Simulation summary

1. ScAu (space group Pm-3m): r2SCAN+SOC calculated VBM–CBM gap 0.0 eV; vs measured: band gap = 0 eV (CsCl type, a metal, no gap)
2. Ti₂V₂C₃ (space group No. 12): r2SCAN calculated VBM–CBM gap 0.0 eV
3. (10-10) WCr₂ surface (space group No. 194), t_film = 12.4 Å: PBEsol calculated VBM–CBM gap 0.0 eV
4. (101) Ti₄CoSn surface (space group No. 124), t_film = 8.0 Å: HSE06 calculated VBM–CBM gap 0.0 eV
5. (001) CoGeTe surface (space group No. 61), t_film = 5.5 Å: HSE06 calculated VBM–CBM gap 0.6 eV; vs measured: bulk CoGeTe (orthorhombic, Pbca): band gap = 0.6 eV (approximate)
6. (001) HfTa₅Mo₆ surface (space group No. 71), t_film = 13.6 Å: HSEsol calculated VBM–CBM gap 0.0 eV
7. ordered Ga₀.₂₅Al₀.₇₅As₀.₂₅P₀.₂₅Sb₀.₅ (space group No. 8): DD-PBE0 calculated VBM–CBM gap 0.9 eV
8. (100) PtSnS surface (space group No. 29), t_film = 9.2 Å: HSE12 (remark: doubtful: the k-points may have missed a band edge, or a crossing of bands) calculated VBM–CBM gap 0.7 eV
9. (100) Cs₂TeCl₄Br₂ surface (space group No. 139), t_film = 11.3 Å: N12-SX calculated VBM–CBM gap 3.3 eV
10. Ag₅Al₃, (100) thin film, t_film ≈ 9 Å, surface ∥ parent {103}_tet, Cu replacing the outermost Ag: PBEsol calculated VBM–CBM gap 0.0 eV
11. (010) TaMn₂Co₃ surface (space group No. 65), t_film = 12.3 Å: PBEsol calculated VBM–CBM gap 0.0 eV
12. MgZn4Se5 (space group I-4): HSE06 calculated VBM–CBM gap 2.6 eV